Computed values

Formula; Space group; Functional; Remark; H2S dissociation TS energy (r2SCAN) [eV]
(11-20)-oriented Ni3W2Si Laves phase surface; -; r2SCAN; on (11−20), nearest to Ni, at a higher saddle than the lowest, with the bond at 1.42 Å; -0.891
(1 1 -1)-oriented monoclinic Pt7Fe3 surface; C2/m; r2SCAN; on (11−1), S next to Fe, H to Pt, at a higher saddle than the lowest, with the bond at 1.71 Å; -0.495